Simulation summary

non-crystalline In-Ga oxide of metal composition In:Ga = 1:2, In atom (bonded to 6 O; 3.96 Å from the defect) at an O vacancy holding one H (charge +1; as H on metal; the missing O was bonded to 3 Ga; nearest metals Ga at 1.9 Å, Ga at 2.3 Å, Ga at 2.7 Å, Ga at 2.9 Å and Ga at 2.9 Å) | LAK on r²SCAN geometries (remark: such values missed their lab check, which had only other elements; a learned potential made the glass) | ¹¹⁵In quadrupole coupling C_Q (eQV_zz/h) 152 MHz
non-crystalline In-Ga oxide of metal composition In:Ga = 3:1, In atom (bonded to 6 O; 3.30 Å from the defect) at interstitial H (charge -1; as a hydroxyl; nearest metals Ga at 2.3 Å, In at 2.7 Å, In at 2.8 Å, In at 2.9 Å and In at 3.1 Å) | r2SCAN (remark: such values missed their lab check, which had only other elements; a learned potential made the glass; metals trap two of the electrons, and in HSE06 such forms are almost never as stable as charge +1; includes a lasting rearrangement of the glass) | ¹¹⁵In quadrupole coupling C_Q (eQV_zz/h) 233 MHz | electric-field-gradient (EFG) asymmetry η 0.83
non-crystalline In-Zn oxide of metal composition In:Zn = 1:1, In atom (bonded to 5 O; to 4 O without the defect; 3.41 Å from the defect) at an O vacancy with one H 3.4 Å away (charge -1; as H on metal; the missing O was bonded to 3 In and 1 Zn; the metals nearest to the vacant site are Zn at 1.6 Å, In at 1.9 Å, In at 1.9 Å, In at 2.8 Å and In at 3.4 Å) | HSE06 on r²SCAN geometries (remark: such values missed their lab check, which had only other elements; a learned potential made the glass; it may ionize in a larger cell; metals trap two of the electrons, and in HSE06 such forms are almost never as stable as charge +1) | ¹¹⁵In quadrupole coupling C_Q (eQV_zz/h) -190 MHz
In-Ga-Zn oxide (amorphous, 2:1:2 metal atomic ratio), In atom (bonded to 4 O; 3.59 Å from the defect) at interstitial H (charge -1; as H on metal; nearest metals In at 1.8 Å, Zn at 1.9 Å, Ga at 2.7 Å, Zn at 2.8 Å and In at 3.6 Å) | r2SCAN (remark: such values missed their lab check, which had only other elements; a learned potential made the glass; usually not the lowest form at this charge; includes a lasting rearrangement of the glass) | ¹¹⁵In quadrupole coupling C_Q (eQV_zz/h) -298 MHz | electric-field-gradient (EFG) asymmetry η 0.51
In-Ga-Zn oxide (amorphous, 2:3:1 metal atomic ratio), In atom (bonded to 5 O; 2.50 Å from the defect) at interstitial H (charge -1; as a hydroxyl; nearest metals Zn at 2.4 Å, In at 2.5 Å, In at 2.5 Å, Ga at 2.7 Å and Ga at 2.7 Å) | LAK on r²SCAN geometries (remark: such values missed their lab check, which had only other elements; a learned potential made the glass; metals trap two of the electrons, and in HSE06 such forms are almost never as stable as charge +1) | ¹¹⁵In quadrupole coupling C_Q (eQV_zz/h) 132 MHz
amorphous In-Ga-Zn oxide (In:Ga:Zn = 2:1:1), In atom (bonded to 6 O at 2.12 to 2.34 Å), defect-free, quenched sample 8 | r²SCAN with semicore states (remark: such values missed their lab check, which had only other elements; a learned potential made the glass) | ¹¹⁵In quadrupole coupling C_Q (eQV_zz/h) 220 MHz
amorphous In-Zn oxide (In:Zn = 5:1), In atom (bonded to 5 O; 3.83 Å from the defect) at an O vacancy (charge 0; the missing O was bonded to 1 In and 2 Zn; nearest metals Zn at 1.6 Å, Zn at 1.6 Å, In at 1.8 Å, In at 3.1 Å and In at 3.6 Å) | LAK on r²SCAN geometries (remark: such values missed their lab check, which had only other elements; a learned potential made the glass; the sign means little, as η is near 1) | ¹¹⁵In quadrupole coupling C_Q (eQV_zz/h) 149 MHz
non-crystalline In-Ga oxide of metal composition In:Ga = 2:1, In atom (bonded to 6 O; 3.40 Å from the defect) at an O vacancy holding two H (charge +2; as one H on metal and a hydroxyl; the missing O was bonded to 2 In and 1 Ga; nearest metals Ga at 1.9 Å, In at 2.2 Å, In at 2.2 Å, In at 3.4 Å and In at 3.7 Å) | LAK on r²SCAN geometries (remark: such values missed their lab check, which had only other elements; a learned potential made the glass; the sign means little, as η is near 1) | ¹¹⁵In quadrupole coupling C_Q (eQV_zz/h) 308 MHz
In-Ga-Zn oxide (amorphous, 3:1:2 metal atomic ratio), In atom (bonded to 6 O; 3.87 Å from the defect) at an O vacancy holding one H (charge -1; as H on metal; the missing O was bonded to 1 In and 2 Zn; nearest metals Zn at 1.8 Å, In at 1.9 Å, Zn at 1.9 Å, In at 3.1 Å and Ga at 3.5 Å) | HSE06 on r²SCAN geometries (remark: such values missed their lab check, which had only other elements; a learned potential made the glass; it may ionize in a larger cell; metals trap two of the electrons, and in HSE06 such forms are almost never as stable as charge +1) | ¹¹⁵In quadrupole coupling C_Q (eQV_zz/h) -114 MHz
non-crystalline In<sub>2</sub>O<sub>3</sub>, In atom (bonded to 6 O; 2.37 Å from the defect) at an O vacancy (charge +2; the missing O was bonded to 4 In; nearest metals In at 2.4 Å, In at 2.4 Å, In at 2.4 Å, In at 2.5 Å and In at 3.1 Å) | LAK on r²SCAN geometries (remark: such values missed their lab check, which had only other elements; a learned potential made the glass) | ¹¹⁵In quadrupole coupling C_Q (eQV_zz/h) -104 MHz
In-Ga-Zn oxide (amorphous, 4:1:1 metal atomic ratio), In atom (bonded to 6 O; to 4 O without the defect; 3.11 Å from the defect) at interstitial H (charge -1; as a hydroxyl; nearest metals In at 2.6 Å, In at 2.6 Å, In at 2.7 Å, Ga at 3.1 Å and In at 3.1 Å) | LAK on r²SCAN geometries (remark: such values missed their lab check, which had only other elements; a learned potential made the glass; metals trap two of the electrons, and in HSE06 such forms are almost never as stable as charge +1; includes a lasting rearrangement of the glass) | ¹¹⁵In quadrupole coupling C_Q (eQV_zz/h) -258 MHz
amorphous In-Ga-Zn oxide (In:Ga:Zn = 3:2:1), In atom (bonded to 6 O; 3.47 Å from the defect) at an O vacancy with one H 6.8 Å away (charge +1; as H on metal; the missing O was bonded to 2 In, 1 Ga and 1 Zn; the metals nearest to the vacant site are Zn at 1.9 Å, In at 1.9 Å, Ga at 2.3 Å, In at 2.5 Å and In at 3.4 Å) | r2SCAN (remark: such values missed their lab check, which had only other elements; a learned potential made the glass; includes a lasting rearrangement of the glass; the sign means little, as η is near 1) | ¹¹⁵In quadrupole coupling C_Q (eQV_zz/h) 218 MHz | electric-field-gradient (EFG) asymmetry η 0.93
non-crystalline InGaZnO<sub>4</sub>, In atom (bonded to 6 O; 3.92 Å from the defect) at an O vacancy (charge +2; the missing O was bonded to 1 In, 1 Ga and 2 Zn; nearest metals Zn at 1.9 Å, Ga at 2.0 Å, Zn at 2.4 Å, In at 2.5 Å and Ga at 3.2 Å) | r2SCAN (remark: such values missed their lab check, which had only other elements; a learned potential made the glass) | ¹¹⁵In quadrupole coupling C_Q (eQV_zz/h) -127 MHz | electric-field-gradient (EFG) asymmetry η 0.30
amorphous In-Ga oxide (In:Ga = 1:1), In atom (bonded to 5 O; 2.80 Å from the defect) at interstitial H (charge +1; as a hydroxyl; nearest metals Ga at 2.4 Å, Ga at 2.4 Å, In at 2.8 Å, In at 2.9 Å and Ga at 3.0 Å) | r2SCAN (remark: such values missed their lab check, which had only other elements; a learned potential made the glass; includes a lasting rearrangement of the glass) | ¹¹⁵In quadrupole coupling C_Q (eQV_zz/h) 127 MHz | electric-field-gradient (EFG) asymmetry η 0.81
amorphous In-Ga-Zn oxide (In:Ga:Zn = 2:1:3), In atom (bonded to 6 O; 3.86 Å from the defect) at an O vacancy holding one H (charge -1; as H on metal; the missing O was bonded to 2 In and 2 Zn; nearest metals Zn at 1.8 Å, Zn at 1.9 Å, In at 2.4 Å, In at 3.1 Å and Zn at 3.5 Å) | LAK on r²SCAN geometries (remark: such values missed their lab check, which had only other elements; a learned potential made the glass; the structure isn't a minimum in HSE06; it may ionize in a larger cell; metals trap two of the electrons, and in HSE06 such forms are almost never as stable as charge +1; the sign means little, as η is near 1) | ¹¹⁵In quadrupole coupling C_Q (eQV_zz/h) 166 MHz
In-Ga-Zn oxide (amorphous, 3:1:1 metal atomic ratio), In atom (bonded to 5 O; 3.51 Å from the defect) at an O vacancy holding one H (charge -1; as H on metal; the missing O was bonded to 2 In and 2 Zn; nearest metals Zn at 1.7 Å, In at 2.2 Å, Zn at 2.3 Å, In at 2.6 Å and Zn at 3.7 Å) | r2SCAN (remark: such values missed their lab check, which had only other elements; a learned potential made the glass; it may ionize in a larger cell; metals trap two of the electrons, and in HSE06 such forms are almost never as stable as charge +1) | ¹¹⁵In quadrupole coupling C_Q (eQV_zz/h) 217 MHz | electric-field-gradient (EFG) asymmetry η 0.81